DFT results

Task: estimate the r2SCAN result for Li₆WN₄ (101) (P4₂/nmc).
Answer: γ_surf 0.95 J/m2

Q: What does r2SCAN give for ZrV₁₇B₃₆ (P6/mmm)?
A: The mass density is 5.24 g/cm³ and the formation energy with respect to competing phases is 20 meV/atom.

Q: What does r2SCAN give for Hf19Os25Ga11 (Fmm2)?
A: The bulk elastic modulus is 232 GPa.

Q: What does r2SCAN give for Ca₃PbSe₄ (P2/c)?
A: The mass density is 4.93 g/cm³, the formation energy with respect to competing phases is 17 meV/atom and the atomisation energy per atom is 4.30 eV/atom.

Task: estimate the G0W0@r2SCAN (with r2SCAN's spin-orbit coupling added) result for α-PbO2-type GeO₂ (Pbcn).
Answer: calculated minimum direct band gap (G0W0+SOC) 4.51 eV and calculated G0W0+SOC direct–fundamental gap difference 0.00 eV

Task: estimate the r2SCAN result for Al₈C₃N₄ (Cm).
Answer: calculated E_g 1.85 eV

Task: estimate the r2SCAN result for the (001) surface of Ti2CoNiSb2 (P-4m2) (no spin).
Answer: vacuum work function 3.95 eV

Q: What does r2SCAN give for ThPt₃ (111) (Pm3̄m)?
A: The γ_surf is 1.25 J/m2.

Task: estimate the r2SCAN result for MoSb₂S (P2₁/m).
Answer: formation energy per atom -0.33 eV/atom

Q: What does r2SCAN give for NiCr₇N₈ (P4/mmm)?
A: The formation energy per atom is -0.69 eV/atom.

Q: What does r2SCAN give for Ag₃(SO₄)₄ (P1̄)?
A: The shear modulus G is 8 GPa and the Young modulus is 20 GPa.

Task: estimate the r2SCAN result for Rb4Nb9O16 (Fmm2).
Answer: atomic volume 14.2 Å3/atom

Task: estimate the r2SCAN result for pyrochlore Tb₂Ge₂O₇ (211).
Answer: γ_surf 1.49 J/m2

Q: What does r2SCAN+U ΔSCF, scaled to measurement give for Sr₄Al₆O₁₃ (I4̄3m)?
A: The estimated lowest 4f→5d absorption energy of Ce³⁺ is 3.76 eV.

Task: estimate the r2SCAN result for LaAcB₄C₂ (R3̄m).
Answer: bulk elastic modulus 135 GPa

Q: What does r2SCAN give for Fe₄CoAs₄H (I4/m)?
A: The magnetization M is 0.00 μB per atom.